First-principles data

We ran r²SCAN on an N dangling bond (backed by two Si) with S in place of the N near the interface of Si2N2O on Si(001) (0.4 Å into the amorphous Si2N2O from interface 1) (remark: one site in one model; one charge is only metastable; the defect moves or rebonds away from this site; the same calculation in HSE06 missed its lab check) and found that its defect level (+2/0) above EV of silicon is -0.37 eV.

We ran HISS on interstitial O in the SiO₂/Si(110) interface region (1.2 Å from interface 2 into the Si, q = 0: bonded to 2 Si, q = -2: bonded to 2 Si) (remark: one site in one model; one charge is only metastable; its rebonding leaves an atom further out short of a bond; the same calculation in HSE06 missed its lab check) and found that its defect level (0/-2) above EV of silicon is 2.82 eV.

When interstitial H near the interface of Si3N4 on Si(111) (0.6 Å into the amorphous Si3N4 from interface 1, bonded to 1 N at charge +1, bonded to 1 Si at charge -1) is calculated with TASK (remark: one site in one model; one charge is only metastable; its rebonding leaves an atom further out short of a bond; the same calculation in HSE06 missed its lab check), the defect level (+1/0) above EV of silicon is 1.15 eV.

We ran TASK on interstitial H near the interfaces of the Hf₀.₅Zr₀.₅O₂/SiO₂/Si(001) structure (interface 2, first SiO₂/Hf₀.₅Zr₀.₅O₂ contact, site 2.3 Å inside a-Hf₀.₅Zr₀.₅O₂, coordinated by 1 O at q = +1, by 2 Hf at q = -1) (remark: one site in one model; one charge is only metastable; includes a wider rearrangement of the stack; the H stays a proton, with its electrons on the stack's own atoms; the same calculation in HSE06 missed its lab check) and found that its defect level (0/-1) above EV of silicon is -0.43 eV.

We ran HISS on an O vacancy with added H near the Si₄O₅N₂/Si(001) interface (z = 0.6 Å into Si, with z = 0 at interface 2) (remark: one site in one model; the same calculation in HSE06 missed its lab check) and found that its defect level (0/-1) above EV of silicon is 1.36 eV.

When interstitial Si near the interface of HfO2/SiO2 on Si(001) (2.2 Å into the amorphous SiO2 from interface 2, the first interface of SiO2 with HfO2, bonded to 4 O at charge +2, bonded to 2 O at charge 0) is calculated with HISS (remark: one site in one model; one charge is only metastable; includes a wider rearrangement of the stack; the defect moves or rebonds away from this site; not converged with the cell's size; its depth differs with its charge; the same calculation in HSE06 missed its lab check), the defect level (+2/+1) above EV of silicon is 1.44 eV.